{"compound": "LaScTi2O6", "space_group": "R3, rhombohedral", "method": "DFT-PBEsol", "density of states N(E) averaged over approximately EF ± 0.4 eV [states/eV per atom]": 0.498, "degree of spin polarisation around EF [%]": 67.31, "largest on-site spin moment [μ_B]": 0.651}
{"compound": "MgPd7As2Te2", "space_group": "I4/mmm, tetragonal", "method": "DFT-r2SCAN", "density of states N(E) averaged over approximately EF ± 0.4 eV [states/eV per atom]": 0.392}
{"compound": "YAu2", "space_group": "I4/mmm, tetragonal", "system": "In atom occupying an Au lattice site (In_{Au}), 1 in 18", "method": "DFT-r2SCAN", "density of states N(E) averaged over approximately EF ± 0.4 eV [states/eV per atom]": 0.341}
{"compound": "Ti6PdBi", "space_group": "Pm-3, cubic", "system": "Pb atom occupying a Bi lattice site (Pb_{Bi}), 1 in 4", "method": "SCAN+rVV10", "density of states N(E) averaged over approximately EF ± 0.4 eV [states/eV per atom]": 1.021}